* hexagonal VSe (space group #194): DFT-PBE (remark: not the ground state) magnetic moment 1.14 μB/atom